Crystal; Space group; System; Theory; Calculated minimum direct band gap [eV]
TeAsI; P21/m; ultrathin sheet, 1 layer; HISS+SOC; 1.657